Calculated properties

With HSE06@PBE, we obtain for Cd5ZnS5Se (space group P3m1) (at 1.5 GPa) a calculated energy band gap of 1.59 eV.
With SCAN, we obtain for a nanosheet of BiInS₃ (at the lattice parameters of BiInSe₃) (remark: doubtful) a VBM depth below vacuum of 6.56 eV.